O1 Sc6 Sn2 (111) (space group Fm-3m, cubic), 20.5-Å-thick slab / MS-PBEl / work function Φ 3.8 eV
Al3 Cu1 Ni1, (11-20) surface slab, thickness ~8 Å, In replacing the outermost Al atoms / LDA / work function Φ 4.2 eV